[r²SCAN] MoCo₂Al (Fm3̄m, No. 225), (110) surface plane, d_slab = 6.2 Å: mean distance to the closest neighbouring atom = 2.476 Å, slab thickness between the outermost nuclei = 4.295 Å, shortest interatomic distance = 2.448 Å
[PBEsol] LiNbRhIn (F4̄3m, No. 216): compression modulus = 153 GPa
[PBEsol] YRhPO (P4/nmm, No. 129), (100) surface plane, d_slab = 3.9 Å: surface formation energy = 1.3 J/m^2
[OFR2] CdGaNO (Pca2₁, No. 29), Hg_{Ga} defect, 1-in-8 replacement (remark: doubtful: it includes the strain energy of another functional's geometry): ΔE_sub = 5.0 eV
[r²SCAN] CaLaRh₂Sn₄ (P1̄, No. 2): formation enthalpy = -0.8 eV/atom
[PBEsol] PtTeCl₂, isolated sheet: electron affinity (EA) = 5.4 eV
[r2SCAN+rVV10] CoCu₃Al₆ (P3m1, No. 156): N(E) within ~0.2 eV of EF = 0.174 states/eV per atom
[rev-vdW-DF2] TaS₂H (R3m, No. 160): lowest optical phonon frequency at Γ (imaginary shown as negative) = 256.4 cm-1
[PBEsol] Sc₄Rh₂CuZn (R3̄m, No. 166): N(E) within ~0.2 eV of EF = 0.632 states/eV per atom, VRH shear modulus G = 41.47 GPa, E_Hill = 111.5 GPa, elastic stiffness constant C11 = 179.8 GPa, elastic stiffness constant C12 = 92.51 GPa, elastic stiffness constant C13 = 86.44 GPa
[PBEsol] Sr₂SiGeH₁₂ (R3̄m, No. 166): formation enthalpy = -0.2 eV/atom
[r²SCAN] ScFeC2 (P4/nmm), Ni substituting for Fe, 1 in 8 (remark: doubtful: it includes the strain energy of another functional's geometry): ΔE_sub = -0.3 eV
[vdW-DF] FeB-type TiSi, Pt_{Si} defect, 1-in-16 replacement: N(E) within ~0.4 eV of EF = 0.532 states/eV per atom